formula & theory & remark & d$_{TS}$(ad–Cu), shortest, lowest-barrier hop [Å] & height above the topmost atom of the clean surface at the saddle point of the lowest-barrier hop [Å] & q$_{Bader}$(TS), lowest-barrier hop [e] & absolute Hirshfeld spin moment of the adatom at the saddle point of the easiest hop [μ_B] \\
\hline
single Mo adatom on the Cu(111) surface whose outermost layer is one-quarter Pt & r2SCAN+rVV10 & the added element's arrangement is assumed & 2.47 & 1.99 & 0.52 & 4.22 \\